Computed values

An O atom (bonded to 1 In, 1 Ga and 1 Zn; 3.17 Å from the defect) at an O vacancy (charge 0; the missing O was bonded to 1 In, 1 Ga and 1 Zn; nearest metals Zn at 1.4 Å, Ga at 1.7 Å, In at 1.9 Å, Zn at 2.8 Å and Zn at 3.4 Å) in low-density amorphous structure of InGaZnO4 at 5.53 grams per cubic centimetre was studied in r²SCAN (remark: not checked against measurements; a learned potential made the glass; with the core hole its sign may differ), where its initial-state O 1s core-level binding energy shift relative to the O average in the defect-free film equals -0.26 eV and its defect-induced initial-state shift in the O 1s binding energy of the same atom equals 0.00 eV.